pristine (100) facet of Cu, ordered monolayer of the phosphonic acid C18H39O3P (R-PO(OH)2 → RPO3* + H2, R = octadecyl), 2-molecule cell, 5.26 molecules/nm²
functional: rev-vdW-DF2
count of tail torsion angles in the gauche state: 0 per cell
number of adsorbate–surface bonds averaged over the molecules: 4.5 per molecule
average length of the bonds between the molecule's oxygen and surface copper: 2.02 Å

pristine (110) facet of Mo, ordered monolayer of the phosphonic acid C10H6F17O3P (R-PO(OH)2 → RPO3H* + ½ H2, R = 1H,1H,2H,2H-perfluorodecyl), 1-molecule cell, 2.86 molecules/nm²
functional: rev-vdW-DF2
count of tail torsion angles in the gauche state: 0 per cell
number of adsorbate–surface bonds averaged over the molecules: 4 per molecule
average length of the bonds between the molecule's oxygen and surface molybdenum: 2.30 Å

bare (0001)-oriented α-Al2O3 substrate, ordered monolayer of the amine C4H11N (R-NH2 → RNH2*, R = butyl), 2-molecule cell, 3.41 molecules/nm²
functional: rev-vdW-DF2
count of tail torsion angles in the gauche state: 0 per cell
number of adsorbate–surface bonds averaged over the molecules: 1 per molecule
average length of the bonds between the molecule's nitrogen and surface aluminum: 2.00 Å

pristine (0001) facet of Ru, ordered monolayer of the alcohol C8H18O (R-OH → RO* + ½ H2, R = octyl), 2-molecule cell, 4.54 molecules/nm²
functional: rev-vdW-DF2
count of tail torsion angles in the gauche state: 0 per cell
number of adsorbate–surface bonds averaged over the molecules: 2.5 per molecule
average length of the bonds between the molecule's oxygen and surface ruthenium: 2.17 Å

uncoated TiN(100) substrate, ordered monolayer of the alkyne C14H26 (R-C≡CH → RCC* + ½ H2, R = dodecyl), 2-molecule cell, 3.2 molecules/nm²
functional: rev-vdW-DF2
count of tail torsion angles in the gauche state: 0 per cell
number of adsorbate–surface bonds averaged over the molecules: 3 per molecule
average length of the bonds between the molecule's carbon and surface titanium: 2.46 Å